Computed values

Calculations on sodium indium telluride (NaInTe$_{2}$) (Ibam, No. 72) with HSE06 hybrid DFT yield a theoretical bandgap of 1.6 eV.

Calculations on scandium titanium oxide (Sc$_{2}$TiO$_{5}$) (Cmc2$_{1}$, No. 36) with evGW0 yield a theoretical bandgap of 6.0 eV.

Calculations on Na$_{3}$O$_{4}$Sb (P2/c, No. 13) with r2SCAN meta-GGA yield a theoretical bandgap of 3.1 eV.

Calculations on B2 TiZn (Pm-3m) with r2SCAN meta-GGA yield a theoretical bandgap of 0.0 eV.

With HSE06 hybrid DFT, we obtain for lithium barium selenide (Li$_{2}$BaSe$_{2}$) (P$\bar{3}$m1, No. 164) a theoretical bandgap of 3.4 eV.

Calculations on Ta2WOs (Fm-3m) with r2SCAN meta-GGA yield a theoretical bandgap of 0.0 eV.

Calculations on CaMn2SnO6 (R3) with HSE06 hybrid DFT yield a theoretical bandgap of 2.6 eV.

With HSE06 hybrid DFT, we obtain for As$_{2}$Ba$_{2}$Ca$_{2}$O (I4/mmm, No. 139) a theoretical bandgap of 1.1 eV.

Calculations on barium vanadium oxide (BaV$_{2}$O$_{6}$) (C222, No. 21) with DD-r²SCANH with spin-orbit coupling yield a theoretical bandgap of 5.6 eV.

Calculations on lithium nickel aluminum oxide (LiNi$_{3}$AlO$_{5}$) (C2/m, No. 12) with HSE06 hybrid DFT yield a theoretical bandgap of 4.6 eV.

Calculations on orthorhombic LaO$_{3}$Y (Pnma, No. 62) with HSE06 hybrid DFT yield a theoretical bandgap of 6.3 eV.

With HSE06 hybrid DFT, we obtain for yttrium aluminum oxide (Y$_{4}$Al$_{2}$O$_{9}$) (P2$_{1}$/c, No. 14) a theoretical bandgap of 6.0 eV.

Calculations on Hg3AsBr3 (P-3m1, no. 164) with r²SCAN+rVV10 yield a theoretical bandgap of 0.9 eV.

Calculations on Rb2NaScF6 (Fm-3m) with G0W0 with spin-orbit coupling yield a theoretical bandgap of 11.6 eV.

With r²SCANh, we obtain for strontium calcium oxide (SrCa$_{4}$O$_{5}$) (C2/m, No. 12) a theoretical bandgap of 5.0 eV.

With HSE06 hybrid DFT, we obtain for rubidium potassium sulfide (RbKS$_{2}$) (P$\bar{6}$2m, No. 189) a theoretical bandgap of 2.7 eV.